Simulation summary

Crystal, Space group, Theory, Result
B1 Be1 F7 Fe1, P1, r2SCAN+U, ΔEf -3.01 eV/atom
Au3 Zr1, Pmmn, r2SCAN, mass per unit volume 15.51 g cm⁻³; signed distance to the hull of all other phases (positive above) -19 meV atom⁻¹; atomisation energy per atom 4.54 eV/atom; D(EF) 0.49 per eV per atom
Co2 Hf1 Si1, Pnma, r2SCAN+rVV10, ΔEf -0.55 eV/atom
F3 H1 Mn2 O1, Pm, r2SCAN+U+rVV10, mean atomic volume 11.3 Å3/atom